Calculated properties

Cr3Si-type Mo₃Sn, (210) surface plane / DFT-r2SCAN / surface energy 2.4 J/m²